When a (110)-oriented film of PdPtFe3Mn (slab thickness of about 8 Å, indexed in the ordered cell, Mn atoms nearest the surface replaced with Ni) is calculated with r²SCAN, the density of states within about 0.2 eV of the Fermi energy is 0.609 states/eV per atom, the spin polarization near the Fermi level is -53.45 % and the max. atomic spin moment m_s is 3.675 μ_B. When Pt2IrY3Mg3(10-10) in P-62m (6.3 Å slab) is calculated with HSE06 (remark: doubtful), the density of states within about 0.2 eV of the Fermi energy is 0.518 states/eV per atom. When HfNi2Ge2(100) in I4/mmm (7.6 Å slab) is calculated with HISS, the density of states within about 0.2 eV of the Fermi energy is 0.501 states/eV per atom. When the (001) surface of Ca4IrZn in C2/c (11.0 Å film) is calculated with LDA, the density of states within about 0.2 eV of the Fermi energy is 0.760 states/eV per atom. When a (110)-oriented film of CuAgLa (≈8-Å-thick layer, indices in the ordered crystal's lattice basis) is calculated with PBEsol, the density of states within about 0.2 eV of the Fermi energy is 0.776 states/eV per atom. We ran HSE12s on Cu2Ir3(0001) in R-3m (10.7 Å slab) and found that its density of states within about 0.2 eV of the Fermi energy is 1.167 states/eV per atom. When Ni2Co3Ir(11-20) in P3m1 (3.8 Å slab) is calculated with HISS, the density of states within about 0.2 eV of the Fermi energy is 0.191 states/eV per atom and the spin polarization near the Fermi level is 20.46 %. We ran SCAN+rVV10 on PdMg3(11-20) in P6_3/mmc (11.5 Å slab) (remark: doubtful) and found that its density of states within about 0.2 eV of the Fermi energy is 0.507 states/eV per atom. We ran r²SCAN on Cd2SeTe in P4/nmm and found that its density of states within about 0.2 eV of the Fermi energy is 0.218 states/eV per atom. We ran SCAN+rVV10 on SnCuZr in P-6m2 and found that its density of states within about 0.2 eV of the Fermi energy is 0.425 states/eV per atom. We ran PBEsol on CuY2Ge6 in Amm2 and found that its density of states within about 0.2 eV of the Fermi energy is 0.222 states/eV per atom. When an atomically thin sheet of Ni5SiSe2 in I4/mmm (2 layers thick) is calculated with rVV10, the density of states within about 0.2 eV of the Fermi energy is 0.611 states/eV per atom. When Ru3Nb in P6_3/mmc is calculated with HSE06, the density of states within about 0.2 eV of the Fermi energy is 0.893 states/eV per atom. When a (11-20)-oriented film of PtY2Te (slab thickness of about 12 Å, indexed in the ordered cell, Pt atoms nearest the surface replaced with Ir) is calculated with vdW-DF-C09 (remark: doubtful: the average over energy may be far from the value at the Fermi level itself, and can even change the other way), the density of states within about 0.2 eV of the Fermi energy is 0.438 states/eV per atom. When ZnCrZr2 in P4/mmm is calculated with r2SCAN+rVV10, the density of states within about 0.2 eV of the Fermi energy is 1.048 states/eV per atom and the average Fermi velocity is 2.996 10⁵ m/s. When a (100)-oriented film of Zn4AgNi (t_film ≈ 13 Å, surface ∥ parent {001}_tet, Cd replacing the outermost Zn) is calculated with LDA, the density of states within about 0.2 eV of the Fermi energy is 0.388 states/eV per atom. We ran HISS on the (110) surface of MgY2Ag in P4/mmm (10.4 Å film) and found that its density of states within about 0.2 eV of the Fermi energy is 0.761 states/eV per atom. We ran HSE06 on SnCuBa(010) in C2/m (4.4 Å slab) and found that its density of states within about 0.2 eV of the Fermi energy is 0.449 states/eV per atom. We ran vdW-DF2 on Al5Ni2PtCo2(110) in P4/mmm (8.0 Å slab) and found that its density of states within about 0.2 eV of the Fermi energy is 0.552 states/eV per atom. We ran PBEsol on Cu5Rh(10-10) in R32 (5.1 Å slab) and found that its density of states within about 0.2 eV of the Fermi energy is 0.647 states/eV per atom. When PtRu6(11-20) in R-3m (4.0 Å slab) is calculated with optB88-vdW (remark: doubtful), the density of states within about 0.2 eV of the Fermi energy is 1.334 states/eV per atom. We ran HSE06 on α-FeSi2 and found that its density of states within about 0.2 eV of the Fermi energy is 0.328 states/eV per atom and its average Fermi velocity is 2.987 10⁵ m/s. When a (100)-oriented film of Al2Hf3 (approximately 11 Å thick, with In on the outermost Al sites) is calculated with HSE06, the density of states within about 0.2 eV of the Fermi energy is 0.723 states/eV per atom. When a (001)-oriented film of CuPd3Ba3 (slab thickness of about 15 Å, indexed in the ordered cell, Pd atoms nearest the surface replaced with Zn) is calculated with PBEsol, the density of states within about 0.2 eV of the Fermi energy is 0.648 states/eV per atom.